Calculated properties

compound & symmetry & system & functional & remark & result \\
\hline
Sn$_6$In$_2$CuAu$_3$(10$\bar{1}$0) surface & P$\bar{3}$m1 & t$_{film}$ = 11.4 Å & DFT-PBEsol & - & density of states N(E) averaged over approximately E$_F$ ± 0.2 eV 0.404 states/eV per atom \\
Ga$_2$CuPd$_3$(010) surface & Ibam & t$_{film}$ = 19.7 Å & HSE12s & doubtful & density of states N(E) averaged over approximately E$_F$ ± 0.2 eV 0.268 states/eV per atom \\
NiTbMg(001) surface & Cmcm & t$_{film}$ = 9.9 Å & DFT-PBEsol & - & density of states N(E) averaged over approximately E$_F$ ± 0.2 eV 2.923 states/eV per atom; spin polarization near E$_F$ -72.91 %; maximum spin magnetic moment on a single atom 5.898 Bohr magnetons \\
InPtRhSc(100) surface & I$\bar{4}$m2 & t$_{film}$ = 10.7 Å & DFT-PBEsol & - & density of states N(E) averaged over approximately E$_F$ ± 0.2 eV 0.434 states/eV per atom \\
SrMg2Rh2 & P4/mbm & (100) surface, 11.6 Å film & DFT-r2SCAN & - & density of states N(E) averaged over approximately E$_F$ ± 0.2 eV 0.550 states/eV per atom \\
Nb3WMo2 & - & (010) film, about 8 Å thick ({100} on the underlying tetragonal axes) & DFT-HSE06 & - & density of states N(E) averaged over approximately E$_F$ ± 0.2 eV 0.777 states/eV per atom \\
AlZnZr$_2$(010) surface & Amm2 & t$_{film}$ = 8.4 Å & DFT-HSE06 & - & density of states N(E) averaged over approximately E$_F$ ± 0.2 eV 0.771 states/eV per atom \\
AuPdLaGe$_2$ & - & (100)-oriented film, ~9 Å thick, indexed on the ordered crystal's axes, outermost Au replaced by Ag & DFT-HSE06 & - & density of states N(E) averaged over approximately E$_F$ ± 0.2 eV 0.450 states/eV per atom \\
CuBa$_2$O$_4$(001) surface & I4/mmm & t$_{film}$ = 19.1 Å & mBEEF & - & density of states N(E) averaged over approximately E$_F$ ± 0.2 eV 0.507 states/eV per atom \\
Ga$_2$HfY$_2$(100) surface & P4/mbm & t$_{film}$ = 7.3 Å & r2SCAN+SOC & - & density of states N(E) averaged over approximately E$_F$ ± 0.2 eV 0.944 states/eV per atom \\
Sn$_4$AuPt$_2$ & R$\bar{3}$m & - & DFT-r2SCAN & - & density of states N(E) averaged over approximately E$_F$ ± 0.2 eV 0.305 states/eV per atom \\
IrO$_2$ & - & (100)-oriented film, ≈9 Å thick, O → S substitution at the outermost O sites & DFT-PBEsol & - & density of states N(E) averaged over approximately E$_F$ ± 0.2 eV 0.494 states/eV per atom \\
Ta2RuAl3 & P63/mmc & (10-10) surface, 4.4 Å film & HSEsol+SOC & - & density of states N(E) averaged over approximately E$_F$ ± 0.2 eV 0.383 states/eV per atom \\
Ag$_2$Ca$_3$(100) surface & P4/mbm & t$_{film}$ = 4.0 Å & HSE12s+SOC & doubtful & density of states N(E) averaged over approximately E$_F$ ± 0.2 eV 0.748 states/eV per atom \\
Ni$_5$ZrB$_2$(100) surface & Immm & t$_{film}$ = 5.1 Å & DFT-PBEsol & - & density of states N(E) averaged over approximately E$_F$ ± 0.2 eV 0.645 states/eV per atom \\
Zn$_2$Ni$_2$NbTi(10$\bar{1}$0) surface & P$\bar{3}$m1 & t$_{film}$ = 14.7 Å & DFT-PBEsol & - & density of states N(E) averaged over approximately E$_F$ ± 0.2 eV 0.750 states/eV per atom \\
Pd$_5$Pt$_2$(001) surface & C2/m & t$_{film}$ = 6.1 Å & DFT-r2SCAN & - & density of states N(E) averaged over approximately E$_F$ ± 0.2 eV 1.634 states/eV per atom \\
Al$_2$Ag$_2$Ba(100) surface & I4/mmm & t$_{film}$ = 6.7 Å & mBEEF & - & density of states N(E) averaged over approximately E$_F$ ± 0.2 eV 0.393 states/eV per atom \\
Y2IrSi & Amm2 & (010) surface, 6.2 Å film & optB88-vdW & - & density of states N(E) averaged over approximately E$_F$ ± 0.2 eV 0.777 states/eV per atom \\
SnInSr$_2$ & P2$_1$/m & - & OFR2 & - & density of states N(E) averaged over approximately E$_F$ ± 0.2 eV 0.554 states/eV per atom \\
Sn$_2$RhCa & - & (001)-oriented film, ≈15 Å thick, Sn → Pb substitution at the outermost Sn sites & DFT-HSE06 & - & density of states N(E) averaged over approximately E$_F$ ± 0.2 eV 0.395 states/eV per atom \\
TiTaWRu & P4mm & (110) surface, 8.9 Å film & DFT-r2SCAN & - & density of states N(E) averaged over approximately E$_F$ ± 0.2 eV 0.794 states/eV per atom \\
ZnNiBa$_2$(11$\bar{2}$0) surface & R3m & t$_{film}$ = 8.7 Å & DFT-PBEsol & - & density of states N(E) averaged over approximately E$_F$ ± 0.2 eV 0.809 states/eV per atom \\
W$_2$TaS$_4$Se$_2$ & Cm & 2D slab, 1L nanosheet & rVV10 & - & density of states N(E) averaged over approximately E$_F$ ± 0.2 eV 0.378 states/eV per atom \\
La2PtAl & R3m & (11-20) surface, 11.3 Å film & DFT-r2SCAN & - & density of states N(E) averaged over approximately E$_F$ ± 0.2 eV 0.910 states/eV per atom \\
SrBa & Fd$\bar{3}$m & - & DFT-PBEsol & - & density of states N(E) averaged over approximately E$_F$ ± 0.2 eV 1.594 states/eV per atom; ⟨v$_F$⟩ 2.220 10⁵ m/s \\
RuWTa$_4$(110) surface & P4/mmm & t$_{film}$ = 6.8 Å & MS-B86bl & - & density of states N(E) averaged over approximately E$_F$ ± 0.2 eV 1.074 states/eV per atom \\
NiRu$_6$Ta$_5$(001) surface & Immm & t$_{film}$ = 12.8 Å & DFT-r2SCAN & - & density of states N(E) averaged over approximately E$_F$ ± 0.2 eV 0.672 states/eV per atom \\
VNiGe & P21/m & (010) surface, 10.1 Å film & r2SCAN+rVV10 & - & density of states N(E) averaged over approximately E$_F$ ± 0.2 eV 0.742 states/eV per atom \\
AlZnNi$_4$Zr$_2$ & P$\bar{3}$m1 & - & DFT-r2SCAN & - & density of states N(E) averaged over approximately E$_F$ ± 0.2 eV 0.673 states/eV per atom \\
AlNiPdHf(11$\bar{2}$0) surface & P$\bar{6}$m2 & t$_{film}$ = 6.2 Å & DFT (LDA) & - & density of states N(E) averaged over approximately E$_F$ ± 0.2 eV 0.834 states/eV per atom \\
Ni$_3$La$_2$Si$_2$(110) surface & C2/m & t$_{film}$ = 10.4 Å & DFT (LDA) & - & density of states N(E) averaged over approximately E$_F$ ± 0.2 eV 0.770 states/eV per atom \\